At the TASK level, C on O's site with added H near the interface of amorphous SiO2 on amorphous InGaZnO4 (model 2) (1.7 Å into the amorphous SiO2 from interface 1) (remark: one site in one model; the passivant doesn't stay bonded at the defect; a nearby site is lower; a lower state of another sort isn't counted; includes a wider rearrangement of the stack; an unsure charge correction; the same calculation in HSE06 missed its lab check) shows a (+5/+4) charge transition level above the a-InGaZnO4 VBM of 0.54 eV.
At the TASK level, nitrogen substituting for oxygen near the interface of amorphous Al2O3 on amorphous InGaZnO4 (distance to interface 2 = 0.6 Å, in a-InGaZnO4, nearest neighbors 1 × Al, 1 × Ga, 1 × In) (remark: one site in one model; a metastable level in HSE06; includes a wider rearrangement of the stack; not converged with the cell's size; an unsure charge correction; its depth differs with its charge; the same calculation in HSE06 missed its lab check) shows a (+5/+4) charge transition level above the a-InGaZnO4 VBM of 1.45 eV and a (+4/+3) charge transition level above the a-InGaZnO4 VBM of 1.35 eV.
According to HISS, an O vacancy with added H near the interface of amorphous HfO2 on amorphous InGaZnO4 (1.1 Å into the amorphous HfO2 from interface 1) (remark: one site in one model; one charge is only metastable; the passivant doesn't stay bonded at the defect; includes a wider rearrangement of the stack; its depth differs with its charge; the same calculation in HSE06 missed its lab check) has a (+3/+2) charge transition level above the a-InGaZnO4 VBM of 7.00 eV.